Computed values

O_N substitutional defect at the 180° DW on (11-20) in wz-GaN, armchair inversion domain boundary, defect charge state +1, one defect per 114 Å² of wall area, wall kept planar as it moves by LDA on r²SCAN+rVV10 geometries (remark: not checked against measurements) → energy barrier for moving the defect-free domain wall over the same wall area 2.277 eV
hydrogen-passivated Si(100)-2×1 surface with one H bonded to each dimer Si atom, reaction Si-H* + P(NMe2)3 → Si-P(NMe2)2* + HNMe2 (ligand exchange on a hydrogen-ended surface), 1.18 nm² surface cell by transition-state theory on rev-vdW-DF2//r²SCAN+rVV10 (remark: not checked against measurements) → log10 k for the surface reaction of the adsorbed reactant (k in s⁻¹, 100 °C) -1.4, log10 k for the surface reaction of the adsorbed reactant (k in s⁻¹, 200 °C) 1.7, log10 k for the surface reaction of the adsorbed reactant (k in s⁻¹, 300 °C) 3.7, log10 k for the surface reaction of the adsorbed reactant (k in s⁻¹, 400 °C) 5.1
a-SiO2 with 1.4 free OH/nm², recoil ejection of Si from the surface, Si recoil perpendicular to and away from the surface, site 1.27 Å below the outermost atom, 4 Si–O surface bonds, cell area 1.45 nm², 0 K by PBEsol on r²SCAN geometries (remark: not checked against measurements; a learned potential made the glass) → frozen-geometry removal energy E_rem of neutral Si 19.78 eV
N vacancy with added H and F near the interface of Al2O3 on GaN(0001), 1.5 Å from the Al2O3/Ga-face GaN(0001) interface (interface 1), on the GaN side by HSE06 hybrid DFT (remark: one site in one model; its depth differs with its charge; this method missed its lab check) → (+3/+1) charge transition level above the VBM of GaN 1.87 eV
amorphous phase of In-Ga-Zn-O with 1:1:4 cation stoichiometry, O atom (bonded to 1 Ga and 3 Zn; 3.57 Å from the defect) at interstitial H (charge -1; as H on metal; nearest metals Zn at 1.6 Å, Zn at 1.7 Å, Ga at 3.0 Å, Ga at 3.1 Å and Zn at 3.6 Å) by LAK on r²SCAN geometries (remark: such values missed their lab check; a learned potential made the glass; usually not the lowest form at this charge; the sign means little, as η is near 1) → electric quadrupole coupling constant C_Q of the O-17 nucleus -1.59 MHz
isolated Sb adatom on clean, distorted cubic TaN(100) by r²SCAN+rVV10 (remark: this method missed its lab check on barriers; the slab's magnetism may be an artefact; a soft, vacancy-free slab, unlike the real crystal) → surface migration energy by the hopping mechanism, easiest direction 0.340 eV
amorphous Ga-Zn oxide (Ga:Zn = 1:5), metal with a share of the trapped electrons at an O vacancy (charge 0) by LAK on r²SCAN geometries (remark: such values missed their lab check; a learned potential made the glass; some sites include a lasting rearrangement of the glass) → mean absolute ⁶⁷Zn NQCC (C_Q) across 34 sites where that atom is Zn 23.5 MHz, ⁶⁷Zn NMR quadrupolar coupling magnitude abs(C_Q), lowest of 34 Zn sites 10.0 MHz, unsigned ⁶⁷Zn QCC (C_Q), max. over 34 Zn sites 56.6 MHz, ⁶⁷Zn NQCC (C_Q) magnitude scatter (1σ, N = 34 Zn sites) 11.5 MHz, mean abs(C_Q) of ⁶⁷Zn over 6 sites coordinated by 2 O 41.3 MHz, mean abs(C_Q) of ⁶⁷Zn over 28 sites coordinated by 3 O 19.7 MHz
Zr(N(CH3)2)2 adsorbed on Al-terminated D023-ZrAl3(110) by r²SCAN+rVV10//rev-vdW-DF2 (remark: the same calculation in rev-vdW-DF2 missed its lab check) → formation energy relative to Zr(s), CH4(g), NH3(g) and H2(g) 1.34 eV